Within r2SCAN, L12 Sc3In is found to have a number of 3d electrons per scandium atom in filled states of 1.8, a scandium 3d band centre (filled states only, Fermi level at zero) of -1.05 eV, a number of 5s electrons per indium atom in filled states of 1.3, an indium 5s band centre (filled states only, Fermi level at zero) of -5.89 eV, a number of 5p electrons per indium atom in filled states of 2.9 and an indium 5p band centre (filled states only, Fermi level at zero) of -1.91 eV. Within r2SCAN, ScCo2In [Pmma] is found to have a number of 3d electrons per scandium atom in filled states of 1.9, a scandium 3d band centre (filled states only, Fermi level at zero) of -2.07 eV, a number of 3d electrons per cobalt atom in filled states of 7.7, a cobalt 3d band centre (filled states only, Fermi level at zero) of -2.81 eV, a number of 5s electrons per indium atom in filled states of 1.2 and an indium 5s band centre (filled states only, Fermi level at zero) of -6.33 eV. LaAgAuSi2 [I-4m2] was studied in r2SCAN, where its number of 5d electrons per gold atom in filled states equals 9.6, its gold 5d band centre (filled states only, Fermi level at zero) equals -5.43 eV, its number of 3p electrons per silicon atom in filled states equals 3.1 and its silicon 3p band centre (filled states only, Fermi level at zero) equals -3.49 eV. Within r2SCAN, Zn4Ga4Sn [C2/m] is found to have a number of 5s electrons per tin atom in filled states of 1.5, a tin 5s band centre (filled states only, Fermi level at zero) of -6.81 eV, a number of 5p electrons per tin atom in filled states of 2.5 and a tin 5p band centre (filled states only, Fermi level at zero) of -3.35 eV. Within r²SCAN+U, Li2LaCeF8 [I-4] is found to have a number of 4f electrons per cerium atom in filled states of 1.2, a centre of gravity of the occupied Ce 4f states with respect to the top of the valence band of -0.32 eV, a number of 2p electrons per fluorine atom in filled states of 5.6 and a centre of gravity of the occupied F 2p states with respect to the top of the valence band of -5.47 eV. BiSnSe [P3m1] was studied in r²SCAN+rVV10, where its number of 5p electrons per tin atom in filled states equals 1.9, its number of 4p electrons per selenium atom in filled states equals 4.5 and its centre of gravity of the occupied Se 4p states with respect to the top of the valence band equals -3.35 eV. Pd9Sn2Te [P4/mmm] was studied in r2SCAN, where its number of 5s electrons per tellurium atom in filled states equals 1.8, its tellurium 5s band centre (filled states only, Fermi level at zero) equals -12.37 eV, its number of 5p electrons per tellurium atom in filled states equals 3.9 and its tellurium 5p band centre (filled states only, Fermi level at zero) equals -5.24 eV. CoPO4·H2O [C2/c] was studied in r²SCAN+U, where its number of 2p electrons per oxygen atom in filled states equals 5.1 and its centre of gravity of the occupied O 2p states with respect to the top of the valence band equals -3.25 eV.